DFT results

[r2SCAN+rVV10] bare TiN(100) slab, Mo(CO)6 adsorbed on a full inhibitor layer of trimethoxy(phenyl)silane (bound by SiPh(OMe)3 → SiC8H11O2* + CH3O*; 1.1 per nm²), less one molecule per cell,, in-plane cell area 1.78 nm² (remark: not checked against measurements; its electronic state is in doubt): E_ads of the molecule (negative = bound) = -1.98 eV
[transition-state theory on r2SCAN+rVV10] a-HfO2 (6.7 OH/nm²), reaction Hf(NO3)4 → Hf(NO3)3* + NO3* at a full inhibitor layer of (dimethylamino)trimethylsilane (bound by SiMe3(NMe2) + H* → SiC3H9* + C2H7N; 2.5 per nm²), less one molecule per cell,, 1.19 nm² supercell, gas pressure 10 Pa (remark: not checked against measurements; one patch of a glass that a learned potential made; the product can fall back, so it assumes a further step that takes 1 s; with estimated vibrations): log10 of the site-normalised net rate (s⁻¹) at 150 °C, parallel reactions not considered = 1.0, log10 of the site-normalised net rate (s⁻¹) at 250 °C, parallel reactions not considered = 1.1, log10 of the site-normalised net rate (s⁻¹) at 350 °C, parallel reactions not considered = 1.0
[transition-state theory on rev-vdW-DF2//r2SCAN+rVV10] α-cristobalite SiO2(101) with 4.9 single silanols per nm², tetrakis(ethylmethylamido)hafnium adsorbed, 1.63 nm² cell, gas at 10 Pa (remark: not checked against measurements): log10 θ_eq of the intact molecule at 250 °C, neglecting reactions = -6.6
[transition-state theory on optB88-vdW//r2SCAN+rVV10] bare Ru(0001) slab, reaction C8H17S* → C8H17* + S* at a full inhibitor layer of 1-octanethiol (bound by OctSH → C8H17S* + ½ H2; 5.7 per nm²), in-plane cell area 1.57 nm² (remark: r2SCAN+rVV10 missed its lab check on layers' densities and losses; with estimated vibrations): Arrhenius activation energy in the forward direction at 250 °C = 0.66 eV, decadic logarithm of the rate constant for the forward step in s⁻¹ at 250 °C = 6.9, log₁₀ of the forward reaction rate per surface site (s⁻¹) at 250 °C, back reaction ignored = 6.9